{"formula": "4H-SiC(000-1), with one H on each top C atom, after adsorbing 2.0 H per nm²", "case": "removal of one surface atom as SiH4(g), 0.98 nm² cell", "xc": "RPBE//r2SCAN+rVV10", "remark": "not checked against measurements; a rebuilt layer, which a real surface needn't reach; an upper bound; on the hexagonally stacked one of this polytype's two terraces", "removal energy (at the easiest site found, with any ligands taken from the surface) [eV]": 4.40}
{"formula": "zinc-blende SiGe", "sg": "F-43m", "case": "Ag on Si's site, an ordered alloy, charge +1, spin 1, about Cs symmetry, nucleus: Si with 4 Ge at 2.38 to 2.40 Å, 6.21 Å from the atom with the most spin, mean of 2 alike", "xc": "HSE06 hybrid DFT", "net spin on the atom (in its Voronoi cell) [electrons]": 0.036, "net s spin on the atom (in its PAW sphere) [electrons]": 0.001, "net p spin on the atom (in its PAW sphere) [electrons]": 0.010, "net d spin on the atom (in its PAW sphere) [electrons]": 0.003}
{"formula": "monoclinic Ga₂O₃", "case": "zirconium incorporated on the gallium sublattice adjacent to calcium incorporated on the gallium sublattice, charge +1, spin 1/2, on the Ga site with 6 O at a mean 2.00 Å and the Ga site with 6 O at a mean 2.00 Å, about C1 symmetry, nucleus: Ga with 6 O at 1.94 to 2.08 Å, 4.35 Å from the atom with the most spin", "xc": "HSE06 hybrid DFT", "quadrupole coupling eQVzz/h of ⁶⁹Ga [MHz]": 12.0, "field-gradient asymmetry η": 0.27, "net spin on the atom (in its Voronoi cell) [electrons]": 0.000, "net d spin on the atom (in its PAW sphere) [electrons]": 0.001}
{"formula": "monoclinic ZrO2", "sg": "P21/c", "case": "interstitial Zr, net spin 0 μB at charge +2 and 1 μB at charge +1", "xc": "HISS", "remark": "a lower electronic state was found; such values missed their lab check", "emission width at 0 K (electron capture at charge +2) [eV]": 0.47}